- C substituting for Si close to the interface of SiO2 with the polar 4H-SiC surfaces, 0.8 Å inside 4H-SiC from interface 1, SiO2/4H-SiC on the (0001) Si face: HSE06 (remark: one site in one model; a metastable level; this method missed its lab check) trap energy ET − EV for the 0/-1 transition, with EV of 4H-SiC 3.01 eV, trap energy ET − EV for the -1/-2 transition, with EV of 4H-SiC 2.97 eV